DFT results

formula, space group, case, method, remark, result
Rh2Cu5, P-1, -, DFT-PBEsol, -, mean density of states in a window of roughly ±0.4 eV centred on EF 0.982 states/eV per atom
ScCu2O4, I4_1/a, "neutral Sc vacancy defect, 28-site supercell, all Δμ = 0 relative to the elemental phases", DFT (LDA), doubtful: it includes the strain energy of another functional's geometry, energy of formation 11.67 eV
K3ZrTa2O9, P-3m1, "neutral O interstitial, 45-site supercell, all Δμ = 0 relative to the elemental phases", optB88-vdW, doubtful: it includes the strain energy of another functional's geometry, energy of formation 1.26 eV
HfTi2C2(11-20), R-3m, film 9.4 angstroms in thickness, SOGGA, doubtful: it includes the strain energy of another functional's geometry, surface energy 3.13 J m-2
ordered Hf0.2Zr0.8Zn(110), P4/mmm, film 9.3 angstroms in thickness, optB88-vdW, -, electron work function 4.30 eV
Au2Sn3, R-3c, -, HISS, -, mean density of states in a window of roughly ±0.2 eV centred on EF 0.350 states/eV per atom
ordered Nb0.5Ta0.5W, Immm, -, PET-OMat-S (machine-learned potential), -, cell volume per atom 17.1 Å^3/atom
Y2Sc2Sb3Te, Cmmm, -, DFT-HSE06, -, calculated band gap Eg 0.00 eV
perovskite calcium metastannate(100), -, film 11.4 angstroms in thickness, DFT-HSE06, -, conduction band minimum below the vacuum level 4.03 eV
BiSeO, I4/mmm, "As replacing Se, 1 out of 10", AM05, "doubtful: the moment doesn't fit the electron count, so bands are partly filled on this k-mesh", total magnetic moment per cell 0.518 μ_B; largest local magnetic moment (spin contribution) 0.078 μ_B
copper sesquioxide(010), Fdd2, film 8.9 angstroms in thickness, DFT-r2SCAN, -, VBM depth below vacuum 6.92 eV
ordered In0.25Ga0.25Al0.5P, I-4, "neutral P interstitial, 32-site supercell, all Δμ = 0 relative to the elemental phases", DFT-HSE06, doubtful: it includes the strain energy of another functional's geometry, energy of formation 3.65 eV
MnS2O6F2, P-3, "neutral S vacancy, 33-atom cell", DFT-HSE06, doubtful, calculated widest band gap in the vicinity of the Fermi level 2.856 eV; calculated HOMO-LUMO energy gap ΔEHL 2.856 eV; total magnetic moment per cell 9 μ_B; largest local magnetic moment (spin contribution) 3.686 μ_B
ordered Cd0.75Zn0.25S, R3m, -, DFT-HSE06, -, calculated band gap Eg 2.22 eV
Ta5Nb2Ni6(10-11), R-3m, film 12.5 angstroms in thickness, PET-OMat-S (machine-learned potential), -, surface energy 2.61 J m-2
V2MoRu3, P4/mmm, "neutral vanadium on the Ru site (14-fold site), 24-site supercell", mBEEF, -, mean density of states in a window of roughly ±0.4 eV centred on EF 0.796 states/eV per atom
BaAu2SnS4, I222, -, DFT-HSE06, -, electron effective mass m* 0.38 m₀
PtAu2(10-11), P-3m1, film 11.6 angstroms in thickness, DFT-r2SCAN, -, electron work function 5.31 eV
Zn7S6Se, Cm, "neutral S interstitial, 28-site supercell", DFT-r2SCAN, -, largest host-atom relaxation distance 1.076 Å
Mg2Pd3Sb(10-10), P-3m1, film 7.8 angstroms in thickness, PET-OMat-S (machine-learned potential), -, surface energy 0.94 J m-2
BiInSe3, Pnma, -, DFT-HSE06, -, unit cell dimension a 9.897 Å; cell length b 4.108 Å; cell parameter along the c axis 14.03 Å; mass per unit volume 6.530 g/cm3; mean nearest-neighbour distance 2.684 Å; closest atom–atom distance 2.669 Å
BaMgO2(001), Pnma, film 12.0 angstroms in thickness, HISS+SOC, doubtful: it includes the strain energy of another functional's geometry, surface energy 0.91 J m-2
Ru3IrCu2Al6, P4/mmm, -, DFT-PBEsol, -, mean density of states in a window of roughly ±0.4 eV centred on EF 0.480 states/eV per atom
Mn3CoAl4, P4/mmm, "Ge replacing Al (12-fold site), 1 out of 16", DFT-PBEsol, -, substitutional energy 0.25 eV